Calculated properties

When SnCrAuTe$_{5}$ in P2$_{1}$/m, No. 11 is calculated with r2SCAN+rVV10, the largest site-resolved magnetic moment is 3.09 Bohr magnetons, the net magnetization is 0.00 T, the abs(P(E$_{F}$)) is 0.00 % and the energetic preference for ferromagnetism over the lowest-lying alternative ordering is -20 meV per magnetic atom.

When CuAgSF$_{6}$ in P1, No. 1 is calculated with r2SCAN+rVV10, the largest site-resolved magnetic moment is 0.75 Bohr magnetons, the net magnetization is 0.00 T and the energetic preference for ferromagnetism over the lowest-lying alternative ordering is -33 meV per magnetic atom.

We ran r2SCAN on Mo$_{16}$Ti$_{4}$AlS$_{32}$ in P$\bar{4}$3m, No. 215 (remark: the magnetic order is undecided) and found that its largest site-resolved magnetic moment is 0.56 Bohr magnetons, its net magnetization is 0.04 T, its abs(P(E$_{F}$)) is 100 % and its energetic preference for ferromagnetism over the lowest-lying alternative ordering is 3 meV per magnetic atom.

When Mn$_{3}$BaS$_{4}$ in Cmc2$_{1}$, No. 36 is calculated with r2SCAN, the largest site-resolved magnetic moment is 4.16 Bohr magnetons, the net magnetization is 0.00 T and the energetic preference for ferromagnetism over the lowest-lying alternative ordering is -146.7 meV per magnetic atom.

We ran r2SCAN on VIrO$_{3}$ in P$\bar{3}$1m, No. 162 (remark: the magnetic order is undecided) and found that its largest site-resolved magnetic moment is 0.67 Bohr magnetons, its net magnetization is 0.11 T, its abs(P(E$_{F}$)) is 76 % and its energetic preference for ferromagnetism over the lowest-lying alternative ordering is 4 meV per magnetic atom.

We ran PBEsol on Rh$_{5}$NiCa$_{2}$B$_{2}$ in P4/mbm, No. 127 and found that its largest site-resolved magnetic moment is 0.63 Bohr magnetons, its net magnetization is 0.09 T, its abs(P(E$_{F}$)) is 39 % and its energetic preference for ferromagnetism over the lowest-lying alternative ordering is 8 meV per magnetic atom.

When SrZrSi in Pmmn is calculated with r2SCAN (remark: the magnetic order is undecided), the largest site-resolved magnetic moment is 0.31 Bohr magnetons, the net magnetization is 0.02 T and the abs(P(E$_{F}$)) is 0.00 %.

When alpha-FeSi$_{2}$ is calculated with r2SCAN (remark: the magnetic order is undecided), the largest site-resolved magnetic moment is 0.18 Bohr magnetons, the net magnetization is 0.05 T, the abs(P(E$_{F}$)) is 73 % and the energetic preference for ferromagnetism over the lowest-lying alternative ordering is 0.0 meV per magnetic atom.

We ran r2SCAN on Ta3V in Pm-3n and found that its largest site-resolved magnetic moment is 1.46 Bohr magnetons, its net magnetization is 0.00 T, its abs(P(E$_{F}$)) is 0.00 % and its energetic preference for ferromagnetism over the lowest-lying alternative ordering is -69 meV per magnetic atom.

We ran r2SCAN+rVV10 on RuRhBiO$_{6}$ in Cc, No. 9 and found that its largest site-resolved magnetic moment is 1.16 Bohr magnetons, its net magnetization is 0.00 T, its abs(P(E$_{F}$)) is 0.00 % and its energetic preference for ferromagnetism over the lowest-lying alternative ordering is -109 meV per magnetic atom.

When GaFeGe$_{2}$ in R$\bar{3}$m, No. 166 is calculated with r2SCAN (remark: the magnetic order is undecided), the largest site-resolved magnetic moment is 2.72 Bohr magnetons, the net magnetization is 0.38 T, the abs(P(E$_{F}$)) is 14 % and the energetic preference for ferromagnetism over the lowest-lying alternative ordering is 1 meV per magnetic atom.

We ran r2SCAN+U+rVV10 on VSeF$_{2}$ in P2$_{1}$, No. 4 (remark: the magnetic order is undecided) and found that its largest site-resolved magnetic moment is 2.27 Bohr magnetons, its net magnetization is 0.00 T and its energetic preference for ferromagnetism over the lowest-lying alternative ordering is -3 meV per magnetic atom.